Computed values

silicon-I, defect pair of In on a lattice site and interstitial C, charge 0, spin 1/2, about Cs symmetry, nucleus: Si with 1 C at 1.80 Å, 3 Si at 2.33 to 2.48 Å and 1 In at 3.02 Å, 1.8 Å from the atom with the most spin
functional: DD-PBE0 on HSE06 geometries
remark: sensitive to the k-mesh
net spin on the atom (in its Voronoi cell): 0.011 electrons